Simulation summary

Formula & Space group & Case & Theory & Calculated E$_{gap}$ [eV] & experimental value \\
\hline
Pb5STeSe3 & No. 44 & - & BLYP & 0.7 & - \\
2H delafossite CuAlO$_{2}$ (10$\bar{1}$0) surface & - & 12.3 Å thin film & N12-SX & 2.9 & - \\
Sn$_{2}$MnTe$_{4}$ & C2/m & - & TM & 0.0 & - \\
CdS & Cmc2$_{1}$ & - & HSE06 & 2.2 & CdS (phase not stated): band gap 2.4 eV (direct, bulk) \\
ScZr$_{3}$O & Pm$\bar{3}$m & - & HSE06 & 0.0 & - \\
WReS$_{3}$Se & Cm & 2D sheet, 1 layer thick & HISS+SOC & 0.0 & - \\
AuIn$_{4}$Sb (11$\bar{2}$0) surface & R$\bar{3}$m & 9.2 Å thin film & r²SCAN & 0.0 & - \\
MoGaO$_{4}$ (110) surface & I4$_{1}$md & 9.2 Å thin film & PBEsol+DMFT & 0.0 & - \\
LaYAu$_{4}$ & - & (101)-oriented slab, approximately 10 Å thick, with Cu on the outermost Au sites & HSE06 & 0.0 & - \\
BaInAlTe$_{4}$ & P4/nbm & - & TASK & 1.8 & - \\
Pb$_{5}$SnS$_{4}$Se$_{2}$ (10$\bar{1}$0) surface & P$\bar{3}$m1 & 3.6 Å thin film & HSE06 & 1.0 & - \\
Zr3Pd2In & P4/mmm & (110) surface, 6.6 Å film & PBEsol & 0.0 & - \\
tolovkite (IrSbS) & P2$_{1}$3 & (001)-oriented surface, 6.0 Å thin film & HISS & 1.3 & - \\
HfPo (10$\bar{1}$0) surface & P6$_{3}$/mmc & 9.6 Å thin film & HSE06 & 0.0 & - \\
ZrTa$_{2}$MoC$_{3}$ & Cm & - & HSE12s & 0.0 & - \\
Mg$_{2}$IrZn$_{2}$ (110) surface & C2/c & 8.5 Å thin film & HSE06 & 0.0 & - \\
Ga7Al3 & C2/m & (100) surface, 14.8 Å film & HSE06 & 0.0 & - \\
ScGeTe & P4/nmm & (100) surface, 17.2 Å film & HSE06 & 0.0 & - \\
GdPt$_{2}$In & - & (10$\bar{1}$0)-oriented slab, approximately 8 Å thick, with Y on the outermost Gd sites & r²SCAN & 0.0 & - \\
Au$_{2}$In$_{2}$SnBi & Cm & - & HSE06 & 0.0 & - \\
TiTa8 & I4/mmm & (100) surface, 19.6 Å film & HSEsol & 0.0 & - \\
Na$_{2}$MgSnSe$_{4}$ (100) surface & I$\bar{4}$ & 13.8 Å thin film & LDA & 1.5 & - \\
LaNiGa$_{3}$ (100) surface & I$\bar{4}$m2 & 6.3 Å thin film & HSE06 & 0.0 & - \\
HfCoSi (100) surface & I4/mmm & 9.2 Å thin film & HISS & 0.0 & - \\
Mg$_{2}$SeTe (11$\bar{2}$0) surface & R$\bar{3}$m & 10.0 Å thin film & r²SCAN & 1.0 & - \\
Hf4IrAuSi4 & P4/m & - & LDA & 0.0 & - \\
TaFeTe$_{2}$ & P3m1 & - & HSEsol & 0.0 & - \\
ZrCuGa (11$\bar{2}$0) surface & P$\bar{6}$m2 & 6.2 Å thin film & HSE06 & 0.0 & - \\
ScPd$_{6}$Sn$_{2}$ (10$\bar{1}$0) surface & P$\bar{6}$2m & 6.5 Å thin film & HSE06 & 0.0 & - \\
Ba2CuO3 & Immm & (100) surface, 7.5 Å film & HSE06 & 0.0 & - \\
Cu2ZnGa2S5 & Cm & - & LDA & 0.5 & - \\
CsVS$_{2}$ (001) surface & C2/c & 10.3 Å thin film & HSE06 & 1.9 & - \\